Calculated properties

Sc$_4$GaN$_5$ [C2/m], (110) facet, slab thickness = 5.9 Å by PBE => ionization energy 3.42 eV
pyrite-type PdAs$_2$, (001) facet, slab thickness = 6.0 Å by r2SCAN => ionization energy 5.03 eV
ferroelectric LiTaO$_3$, (11$\bar{2}$0) facet, slab thickness = 10.3 Å by PBE0@PBE => ionization energy 8.41 eV
t-ZrO$_2$, (100) facet, slab thickness = 9.0 Å by PBEsol => ionization energy 5.16 eV
tetragonal WO$_3$ [P4/ncc], (100) facet, slab thickness = 13.2 Å by PBE => ionization energy 8.41 eV
norsethite BaMgC$_2$O$_6$ [R$\bar{3}$m], (11$\bar{2}$0) facet, slab thickness = 7.5 Å by r2SCAN => ionization energy 6.75 eV
InP, (110) film, about 8 Å thick, with Sb for the outermost P by PBEsol => ionization energy 4.32 eV
LiBaBi [P-62m], (10-10) surface, 7.3 Å film by HSE06@PBE => ionization energy 3.05 eV